{"formula": "one Bi atom on a free-standing trigonal-prismatic (1H) NbS2 monolayer missing one S atom from its upper face", "case": "at the site where it settles coming from above", "xc": "rev-vdW-DF2", "remark": "the same calculation in r2SCAN+rVV10 missed its lab check", "out-of-plane position relative to the sheet centre plane [Å]": 2.44}
{"formula": "one Ag atom on free-standing monolayer 1H-MoS2 with O in place of one S of the upper face", "case": "where it lands from above", "xc": "r2SCAN+rVV10", "remark": "this method missed its lab check", "out-of-plane position relative to the sheet centre plane [Å]": 3.27}
{"formula": "isolated W atom on defective free-standing ML 1T-PtS2 (one V_S, upper S sublayer)", "case": "adsorption minimum, atom coming from beneath the sheet", "xc": "r2SCAN+rVV10", "remark": "this method missed its lab check", "out-of-plane position relative to the sheet centre plane [Å]": -2.08}
{"formula": "one Ti atom on free-standing monolayer h-BN with a 21.8° tilt boundary of pentagons and heptagons, with N-N bonds", "case": "at its deepest site", "xc": "r2SCAN+rVV10", "out-of-plane position relative to the sheet centre plane [Å]": 1.59, "QB(Ti) [e]": 1.33, "Hirshfeld spin population of Ti, N↑ − N↓ [Bohr magnetons]": 1.64, "total magnetic moment [Bohr magnetons]": 2, "shortest Ti-N distance [Å]": 1.91, "shortest Ti-B distance [Å]": 2.37}
{"formula": "one Nb atom on free-standing monolayer 1T-PtS2 with one S vacancy in the upper face", "case": "where it lands from below", "xc": "r2SCAN+rVV10", "remark": "this method missed its lab check", "out-of-plane position relative to the sheet centre plane [Å]": -2.47}
{"formula": "one Ru atom on free-standing monolayer h-BN with a Stone-Wales defect", "case": "at the transition state for passing through", "xc": "r2SCAN+rVV10", "remark": "the atom heals the defect", "out-of-plane position relative to the sheet centre plane [Å]": -0.04, "QB(Ru) [e]": 0.89, "Hirshfeld spin population of Ru, N↑ − N↓ [Bohr magnetons]": 1.42, "total magnetic moment [Bohr magnetons]": 2, "shortest Ru-N distance [Å]": 1.90, "shortest Ru-B distance [Å]": 1.96}
{"formula": "Al/InSe monolayer with one upper-face Se monovacancy (one Al atom, no substrate)", "case": "adsorption minimum, atom coming from beneath the sheet", "xc": "r2SCAN+rVV10", "remark": "this method missed its lab check", "out-of-plane position relative to the sheet centre plane [Å]": -4.29}
{"formula": "Sb/InSe monolayer with one upper-face Se monovacancy (one Sb atom, no substrate)", "case": "adsorption minimum, atom coming from beneath the sheet", "xc": "r2SCAN+rVV10", "remark": "this method missed its lab check", "out-of-plane position relative to the sheet centre plane [Å]": -3.99}
{"formula": "one Mo atom on free-standing monolayer 1H-WSe2 with one Se vacancy in the upper face", "case": "at the transition state for passing through", "xc": "r2SCAN+rVV10", "remark": "the top is a crossing of two electronic states", "out-of-plane position relative to the sheet centre plane [Å]": -2.30, "QB(Mo) [e]": 0.73, "Hirshfeld spin population of Mo, N↑ − N↓ [Bohr magnetons]": 2.10, "total magnetic moment [Bohr magnetons]": 2, "shortest Mo-Se distance [Å]": 2.33, "shortest Mo-W distance [Å]": 2.54}
{"formula": "one Cr atom on a free-standing trigonal-prismatic (1H) MoS2 monolayer missing one S atom from its upper face", "case": "at the top of the penetration barrier", "xc": "r2SCAN+rVV10", "out-of-plane position relative to the sheet centre plane [Å]": -0.22, "QB(Cr) [e]": 0.85, "Hirshfeld spin population of Cr, N↑ − N↓ [Bohr magnetons]": 0.56, "total magnetic moment [Bohr magnetons]": 0, "shortest Cr-Mo distance [Å]": 2.25, "shortest Cr-S distance [Å]": 2.28}
{"formula": "one Ru atom on free-standing monolayer 1H-WS2 with O in place of one S of the upper face", "case": "where it lands from above", "xc": "r2SCAN+rVV10", "remark": "this method missed its lab check", "out-of-plane position relative to the sheet centre plane [Å]": 2.62}
{"formula": "one Ga atom on free-standing monolayer 1T-HfSe2 with one Se vacancy in the upper face", "case": "at the transition state for passing through", "xc": "r2SCAN+rVV10", "out-of-plane position relative to the sheet centre plane [Å]": -1.87, "QB(Ga) [e]": 0.05, "shortest Ga-Se distance [Å]": 2.44, "shortest Ga-Hf distance [Å]": 2.66, "ΔE_def(sheet) [eV]": 1.80}
{"formula": "one Li atom on a free-standing trigonal-prismatic (1H) TaS2 monolayer missing one S atom from its upper face", "case": "at the top of the penetration barrier", "xc": "rev-vdW-DF2", "out-of-plane position relative to the sheet centre plane [Å]": -0.27, "QB(Li) [e]": 0.79, "Hirshfeld spin population of Li, N↑ − N↓ [Bohr magnetons]": 0.00, "total magnetic moment [Bohr magnetons]": 0, "shortest Li-S distance [Å]": 2.05, "shortest Li-Ta distance [Å]": 2.27}
{"formula": "one Cr atom on a free-standing trigonal-prismatic (1H) TaS2 monolayer missing one S atom from its upper face", "case": "at the top of the penetration barrier", "xc": "rev-vdW-DF2", "out-of-plane position relative to the sheet centre plane [Å]": -0.57, "QB(Cr) [e]": 0.71, "Hirshfeld spin population of Cr, N↑ − N↓ [Bohr magnetons]": 1.01, "total magnetic moment [Bohr magnetons]": 1.02, "shortest Cr-S distance [Å]": 2.19, "shortest Cr-Ta distance [Å]": 2.50}
{"formula": "Au single atom on suspended monolayer h-BN with a single V_N defect", "case": "adsorption minimum, atom coming from beneath the sheet", "xc": "r2SCAN+rVV10", "remark": "this method missed its lab check", "out-of-plane position relative to the sheet centre plane [Å]": -1.91}
{"formula": "isolated Sn atom on defective free-standing ML 1T-ZrS2 (one V_S, upper S sublayer)", "case": "adsorption minimum, atom coming from beneath the sheet", "xc": "r2SCAN+rVV10", "remark": "this method missed its lab check", "out-of-plane position relative to the sheet centre plane [Å]": -3.16}